{"compound": "α-cristobalite SiO2(101) with 4.9 single silanols per nm²", "system": "C atom (in C8H21HfO4; bonded to 3 H and C; C-C 1.52 Å; one of 2 alike) of reacted Hf(OEt)4 (turned into C8H21HfO4 (with H from the slab, on O)), coverage 0.61 per nm²", "method": "HSE06 ΔSCF on r²SCAN+rVV10 geometries", "remark": "not checked against measurements; other products may be lower", "core-level C 1s binding-energy shift (relative to C bonded to 3 H and C in gaseous Hf(OEt)4) [eV]": -0.63}